Simulation summary

| Crystal | Symmetry | System | Method | Remark | Result |
|---|---|---|---|---|---|
| ligand exchange between MoBr4 and SiH3N(CH3)2 to give Mo(N(CH3)2)Br3 and SiH3Br in the gas phase | - | - | ωB97X-D3(BJ) | - | entropy change of the reaction at 298 K and 1 bar 5.7 J/(mol K); ΔZPE of reaction -0.8 kJ mol⁻¹ |
| Ga3AlP4 | P-43m | Sr dopant on an Al site (SrAl), alloy with ordered site occupancies | r²SCAN | - | Bader charge of the Sr atom in charge state 0 1.40 e; Bader charge of the Sr atom in charge state -1 1.39 e |
| cyclo[CCHCH(O)CHCH] adsorbed on Rh(100) | - | - | optB88-vdW//rev-vdW-DF2 | the same calculation in rev-vdW-DF2 missed its lab check | formation energy referenced to gas-phase H2O, CH4 and H2 5.22 eV |
| bare zinc-blende ZnS(110) | - | reacted SiCl4 (split into Cl3Si (on S and Zn) and Cl (on Zn)), adsorbate coverage of 0.82 per nm² | r²SCAN on r²SCAN+rVV10 geometries | other products may be lower | adsorption-induced vacuum level shift ΔE_vac (relative to the surface without adsorbate) 0.33 eV |
| a-In–Ga–Zn–O with cation ratio In:Ga:Zn = 1:2:1 | - | Ga atom (bonded to 4 O; 2.55 Å from the defect) at an O vacancy (charge +2; the missing O was bonded to 2 Ga and 2 Zn; nearest metals Ga at 2.1 Å, Zn at 2.2 Å, Zn at 2.5 Å, Ga at 2.6 Å and Ga at 3.4 Å) | r²SCAN | not checked against measurements; a learned potential made the glass; without the cell's charged background, about 0.2 eV higher per unit of positive charge; with the core hole its sign may differ | initial-state Ga 1s core-level binding energy shift relative to the Ga average in the defect-free film 0.77 eV; initial-state contribution to the Ga 1s binding energy shift, referenced to the same atom with no defect present 0.55 eV |
| Si(001)-2×1 with all other surface sites capped by H | - | band of the antisymmetric deformation of SiH3 bonded to Si (2 modes per cell) at the reacting site after the step Si2H6(g) → SiH3* + SiH3* (at the two atoms of one dimer (bare Si and bare C)), computational cell 2.4 nm² in area | r²SCAN+rVV10 | the product may have lower forms | ν̃_harm of the band's lowest-wavenumber component 927 cm-1; harmonic frequency ω of the band's highest-frequency mode 936 cm-1 |
| Ir(111)-(2×2) with 0.25 ML of O in fcc sites | - | C atom (bonded to O and Co, and to 3 Ir of the surface) of intact adsorbed Co(CO)3(NO), adsorbate coverage of 0.98 per nm² | PBEsol ΔSCF on r²SCAN+rVV10 geometries | its lab check passed, but had no case like this; partly dissociated, with a bond stretched by over 18%; at best metastable, as a reacted form is lower | C 1s BE (vs. EF, one-point calibration to experiment) 285.42 eV |
| reaction Cu(P(CH3)3)(acac)* → Cu(CH3C(O)CHC(CH2)O)(P(CH3)3)* + H* on Al/Cu-terminated η2-CuAl(001) (axes b < c < a) | - | acac: acetylacetonate | optB88-vdW//rev-vdW-DF2 | this method puts whole depositions too far uphill; a bond is so stretched that an adsorbate may be little more than its pieces | ΔEr (each adsorbed species calculated separately) -0.79 eV |
| a shorted capacitor of polar (Pca21) Hf0.5Zr0.5O2 (001) between Ti-ended TiN(111) electrodes | - | 8 cation planes thick, ordered alloy, rock-salt TiN strained to fit the film, abrupt single-domain model, polarization counted from cubic fluorite, polarized from bottom to top, with one added H atom between cation planes 5 and 6 from the bottom, one per 79 Å², neutral cell | PBEsol with a finer k-mesh on r²SCAN+rVV10 geometries | not checked against measurements; the film became distorted at an interface | uncorrected E_form of the added H (reference H2, 0 K) -0.02 eV |
| amorphous HfO2 on amorphous In2O3 | - | In atom (bonded to 5 O at 2.07 to 2.24 Å; 3.1 Å from the defect's centre; 3.3 Å into the amorphous In2O3 from the interface) at an O vacancy with added N (charge +4; spin moment 1 μB; 0.3 Å into the amorphous In2O3 from the interface) in a stack | PBEsol ΔSCF on HSE06 geometries | atoms' shifts narrowly missed their lab check; one small model of the interface; the mean of any spin-split line; includes a wider rearrangement of the stack; atoms move off their sites | ΔEB(In 3d) relative to the same atom in the defect-free system 0.80 eV |
| monoclinic ZrO2 | P21/c | interstitial N (N_i), spin magnetic moments of 1 and 0 μB in charge states +4 and +3, respectively, metastable in charge state +3 | r²SCAN + one-dimensional multiphonon theory with HSE06 coupling | one charge is never the lowest (negative U); from an extrapolated curve; other routes probably dominate; such values missed their lab check badly, and real capture can be far faster | direct MPE electron capture cross section at 300 K (initial charge +4) 2.5e-22 cm² |
| GaAlSb2 | P-4m2 | I dopant on a Sb site (ISb), alloy with ordered site occupancies | HSE06 | - | distance between I and its nearest neighbor Al in the 0 charge state 2.78 Å; iodine displacement from the lattice site in the 0 charge state 0.08 Å |
| hydroxylated α-Al2O3(0001) (15.3 bridging OH/nm²) | - | band of the O-H stretch of hydrogen-bonded OH bonded to two Al (the higher in wavenumber of 2 such; one mode per cell) at the reacting site before the step O-SiMe3* + ZnEt2 → O-ZnEt* + SiMe3Et (earlier: SiMe3(NMe2) binds at O-H and loses NMe2 as HNMe2), computational cell 1.4 nm² in area | r²SCAN+rVV10 | such values missed their lab check in r2SCAN+rVV10 | harmonic frequency ω 3861 cm-1; harmonic wavenumber with deuterium substituted for hydrogen 2809 cm-1 |
| *CNC(CH3)NC → *CNC(CH2)NC + *H over Ni(111) | - | - | rev-vdW-DF2 | not checked against measurements | ΔEr (each adsorbed species calculated separately) 0.64 eV |
| the product complex of the gas-phase ligand exchange Ru(CH2CHCH2)2(cod) + BH3 → RuH(CH2CHCH2)(cod) + BH2CH2CHCH2 | - | singlet; cod: 1,5-cyclooctadiene | ωB97X-D3(BJ) | - | Ru–C distance (bond broken in the reaction) 3.40 Å; Ru-C Mayer bond order (bond broken by the reaction) 0.02; B–H distance (bond broken in the reaction) 1.36 Å; B-H Mayer bond order (bond broken by the reaction) 0.55; distance between the Ru and H atoms that become bonded in the reaction 1.72 Å; MBO of the Ru–H bond that forms in the reaction 0.38 |
| the gas-phase oxidative addition Ru(tmm)(CO)2 + N2H4 → Ru(NH2)2(tmm)(CO)2 | - | tmm: trimethylenemethane | PW6B95-D3(BJ)//ωB97X-D3(BJ) | the same calculation in ωB97M-V missed its lab check on transition metals' reaction enthalpies; a species has a lower, rearranged form; the path may end in a higher isomer of the product | heat of reaction ΔH at 298 K 48.4 kJ mol⁻¹ |